Q: What does PBEsol on HSE06 geometries give for a complex of B incorporated on the Ga sublattice and F incorporated on the N sublattice (BGa–FN) in α-GaN (charge +1, spin 1/2, about C1 symmetry, nucleus: N with 4 Ga at 1.94 to 1.96 Å, 1.96 Å from the atom with the most spin) (remark: this charge is never the stable one)?
A: The isotropic ¹⁴N hyperfine coupling a is 22.9 MHz, the axial ¹⁴N hyperfine coupling b (A∥ = a + 2b) is 2.03 MHz, the quadrupole coupling eQVzz/h of ¹⁴N is 0.31 MHz and the net spin on the atom (in its Voronoi cell) is 0.048 electrons.

Task: estimate the rev-vdW-DF2 result for the reaction Cu(Cp)* → Cu(cyclo[CCHCHCHCH])* + H* on Al/Cu-terminated θ-CuAl2(101) (remark: this method puts whole depositions too far uphill).
Answer: reaction energy (each species adsorbed separately) 0.53 eV

Task: estimate the PBEsol on rescaled r2SCAN geometries result for decohesion at a (111) layer of interstitial hydrogen atoms in C in Fd-3m, no. 227 (9.12 H atoms/nm² (1 per 2 primitive surface cells), charge-neutral supercell, cleaved between atomic layers 1.54 Å apart) (remark: not checked against measurements; may be of another magnetic state; the guests' form in the crystal is probably only metastable).
Answer: change in the rigid work of separation per H atom (from the pure crystal's) -5.25 eV, peak traction (in rigid separation, estimated at r2SCAN's peak opening) 45.3 GPa and relative change in the peak traction (from the pure crystal's, estimated at r2SCAN's peak opening) -57.4 %

Q: What does binary-encounter-Bethe (BEB) theory on G0W0 levels//ωB97X-D3(BJ) give for gaseous SnMe2Br2 (name: dibromodimethyltin) (remark: not checked against measurements)?
A: The total electron-impact ionization cross section at 12 eV is 0.967 Å², the total electron-impact ionization cross section at 15 eV is 3.77 Å², the total electron-impact ionization cross section at 20 eV is 8.62 Å², the total electron-impact ionization cross section at 30 eV is 14.6 Å², the total electron-impact ionization cross section at 50 eV is 18.6 Å² and the total electron-impact ionization cross section at 70 eV is 18.9 Å².

Q: What does LC-ωPBE-D3(BJ)/SMD//B3LYP-D4 give for the aqueous-phase oxidation of Si(OH)3-GeH3 (a model cluster for SiGe) with H2SO5 at the Si-Ge bond (multi-step oxidation pathway, 3 extra explicit waters, 1 mol L⁻¹ pre-associated etchant) (remark: this method missed its lab check)?
A: The Gibbs energy of the reactant complex relative to the separated reactants (25 °C) is 14.6 kJ/mol, the Gibbs energy of the first transition state relative to the separated reactants (Si-O forms and 2 H transfers, 25 °C) is 59.8 kJ/mol, the Gibbs energy of the intermediate relative to the separated reactants (adduct, 25 °C) is 56.1 kJ/mol, the Gibbs energy of the second transition state relative to the separated reactants (Ge-O forms, Si-Ge breaks, O-O breaks and 2 H transfers, 25 °C) is 97.9 kJ/mol and the Gibbs energy of the product complex relative to the separated reactants (25 °C) is -471.7 kJ/mol.

Q: What does CCSD(T)//ωB97X-D3(BJ) give for the vapor-phase conversion of RuH2Cl2 and AlH3 into RuH3Cl and AlH2Cl by exchange of ligands (remark: not checked against measurements; a species has a lower, rearranged form; a species is a high-lying singlet, not what would really form)?
A: The reaction enthalpy at 298 K is -47.2 kJ/mol.

Q: What does DFT-r2SCAN give for an O atom (bonded to 3 In and 1 Zn at 1.98 to 2.17 Å) in amorphous indium gallium zinc oxide with an atomic ratio of In:Ga:Zn = 10:1:1 (non-defective cell, melt-quench realization 7) (remark: such values missed their lab check; a learned potential made the glass)?
A: The quadrupole coupling C_Q of ¹⁷O is 1.27 MHz and the field-gradient asymmetry η is 0.70.

Q: What does harmonic transition-state theory on r2SCAN+rVV10//rev-vdW-DF2 give for the reaction Rh(cod)(Cp)* → Rh(cod)* + (Cp)* on Rh(211) precovered with 11.2 H per nm² (1.78 nm² cell, cod: 1,5-cyclooctadiene) (remark: the same calculation in rev-vdW-DF2 missed its lab check on clean surfaces' barriers; an adsorbate's ring lies on the surface, and has nearly left its metal; the barrier may be too high, as the path starts above the reactants' lowest state; the slab's lower magnetic state isn't used; may be too fast, as any rise to the separated fragments isn't counted)?
A: The log10 of the forward rate constant in s⁻¹ (200 °C) is 3.6, the log10 of the forward rate constant in s⁻¹ (300 °C) is 5.1 and the log10 of the forward rate constant in s⁻¹ (400 °C) is 6.2.

Q: What does CCSD(T) with measured sublimation enthalpies give for the reaction Pt(acac)2(g) + 23 O3(g) → Pt(s) + 10 CO2(g) + 23 O2(g) + 7 H2O(g) (acac: acetylacetonate)?
A: The reaction enthalpy at 298 K is -87.79 eV.

Q: What does B3LYP-D4/C-PCM give for the first transition state in the aqueous cleavage of the Si-N bond of Si(CH2SiH3)(OH)2-NHSiH3 (a cluster model of SiCN) by HF2⁻ with NH4⁺ (3 further explicit waters, etchant at 1 mol/L, its parts already together, associative path; at this point: Si-F forms)?
A: The Si-N distance (bond to the leaving group) is 1.888 Å, the magnitude of the imaginary frequency is 143 cm-1, the Si-F distance (forming bond) is 2.444 Å and the angle between the forming bond and the bond to the leaving group is 166 degrees.

Q: What does ωB97M-V//ωB97X-D3(BJ) give for the product-side complex on the gas-phase silylation pathway from ZrF4 + SiHCl3 to Zr(SiCl3)F3 + HF (total electron spin 0) (remark: not checked against measurements)?
A: The enthalpy at 298 K relative to the separated reactants is 155.9 kJ/mol.

Q: What does r2SCAN+rVV10 give for the anatase polymorph of TiO2 with substitution of 1 Ti by P and 1 O by N in every 16 formula units (lowest in energy of the arrangements tried, cell shape and volume relaxed, space group P1, parent anatase cell axes with a ≤ b) (remark: not checked against measurements)?
A: The lattice constant a is 3.738 Å, the lattice constant b is 3.799 Å, the lattice constant c is 9.613 Å, the volume per formula unit is 34.12 Å³ and the largest deviation of a cell angle from 90° is 0.2 degrees.